With r2SCAN+rVV10, we obtain for a polar Pca2_1 Hf0.5Zr0.5O2(001) slab between the N faces of two TiN(111) electrodes shorted together (8 cation planes thick, ordered alloy, rock-salt TiN strained to fit the film, abrupt single-domain model, polarization counted from cubic fluorite, with 1 O removed for each outermost cation at its top interface, polarized toward the top interface) (remark: not checked against measurements; an electrode reconstructed; an electrode reconstructed in the reference capacitor; includes any change in the interface's reconstruction) a reduction energy of the stoichiometric interface (relative to O2 at 0 K, uncorrected) of 3.03 eV per O removed.

With r2SCAN+rVV10, we obtain for a shorted Hf0.5Zr0.5O2-based FeCAP (Pca21 phase, (111) orientation) with Rh(111) electrodes (6 cation planes thick, ordered alloy, fcc Rh strained to fit the film, abrupt single-domain model, polarization counted from cubic fluorite, with 1/2 O removed for each outermost cation at its top interface, polarized away from the top interface) (remark: not checked against measurements; includes any change in the interface's reconstruction) a reduction energy of the stoichiometric interface (relative to O2 at 0 K, uncorrected) of 3.49 eV per O removed.

With LDA on r2SCAN+rVV10 geometries, we obtain for a short-circuited RuAl(110)/Hf0.5Zr0.5O2(001)/RuAl(110) capacitor with a ferroelectric Pca2_1 film (8 cation planes thick, ordered alloy, CsCl-type RuAl strained to fit the film, abrupt single-domain model, polarization counted from cubic fluorite, with 1/2 O removed for each outermost cation at its top interface, polarized toward the top interface) (remark: not checked against measurements; includes any change in the interface's reconstruction) a reduction energy of the stoichiometric interface (relative to O2 at 0 K, uncorrected) of 4.25 eV per O removed.